reaction MnO(OH)<sub>2</sub>(g) + e⁻ → Mn(OH)<sub>2</sub>⁻(g) + O(g) by CCSD(T)//ωB97X-D3(BJ) (remark: not checked against measurements; some of this molecule's thresholds have a large triples correction; spin-contaminated) -> thermochemical threshold energy at 0 K 2.39 eV
SiO<sub>2</sub>(101) (α-cristobalite, single SiOH: 4.9 nm⁻²), Ga atom (in C2H6GaO; bonded to O and C, and to 2 O of the surface) of the adsorbed product of the step O-GaEt2* + H2O → O-GaEt(OH)* + C2H6 (earlier: GaEt3 binds at O-H and loses Et as C2H6), areal coverage of 0.61 per square nanometer by r2SCAN on r2SCAN+rVV10 geometries (remark: the product may have lower forms) -> Bader charge of Ga (ground state) 1.67 e, Bader charge of Ga (with the core hole, counting its charge) 2.02 e, adsorbate's gain of Bader electrons with the core hole (which overstates the charge transfer) 0.24
the aqueous oxidation of the Si-Ge bond of SiHF2-GeH3 (a cluster model of SiGe) by H2O2, 3 further explicit waters, etchant at 1 mol/L, multistep oxidation by PBE0-D3(BJ)/SMD//B3LYP-D4 (remark: this method missed its lab check; ωB97M-V's barriers for Ge and SiGe are far above those from measured etch rates) -> Gibbs energy barrier at 25 °C (largest rise from the reactants or any minimum reached first) 47.5 kJ/mol, log10 of the Eyring rate per bond in s⁻¹ (25 °C, 1 mol/L of etchant) 4.5
HfO2 [Pca21], vacancy of O next to a vacancy of O, charge +1, spin 1/2, on the O site with 3 Hf at a mean 2.10 Å and the O site with 4 Hf at a mean 2.18 Å, about C1 symmetry, nucleus: O with 4 Hf at 2.12 to 2.29 Å, 2.12 Å from the atom with the most spin by r2SCAN on HSE06 geometries (remark: the electron may be partly the host's own) -> quadrupole coupling eQVzz/h of ¹⁷O -1.19 MHz, net spin on the atom (in its Voronoi cell) 0.012 electrons
gas-phase reaction AlMe2(OH) → AlMe(OH) + Me by a collision-limit estimate on ωB97M-V//PBE0-D3(BJ) (remark: not checked against measurements) -> log10 of an upper bound on the high-pressure rate constant in s⁻¹ (200 °C) -21.3, log10 of an upper bound on the high-pressure rate constant in s⁻¹ (300 °C) -14.5, log10 of an upper bound on the high-pressure rate constant in s⁻¹ (400 °C) -9.7
amorphous indium gallium oxide (1:1 In:Ga) with one O replaced by N, on a fourfold-coordinated O site with Ga (1.82, 2.01 Å) and In (2.16, 2.20 Å) neighbors in the defect-free host by HISS (remark: a learned potential made the glass; not checked against measurements, and a related check on crystals missed; one site in one model; includes a lasting rearrangement of the glass) -> transition level below conduction band (+1/-1) 0.45 eV, transition level above valence band (+1/-1) 3.11 eV
silicon (001) (clean, 2x1 reconstruction), band of the symmetric Si-H stretch of SiH2 bonded to Si (one mode per cell) at the reacting site after the step Si2H6(g) → Si2H5* + H* (at the two atoms of one dimer (bare Si and bare Ge)), computational cell 2.4 nm² in area by r2SCAN+rVV10 (remark: the product may have lower forms) -> mean length of the stretching bonds 1.484 Å, Cartesian force constant between the bond's two atoms (along the bond) 16.7 eV/Å²
unimolecular decomposition of GaBr<sub>3</sub>(g) to GaBr<sub>2</sub>(g) and Br(g) by CCSD(T)//ωB97X-D3(BJ) (remark: not checked against measurements) -> bond dissociation energy at 0 K 3.51 eV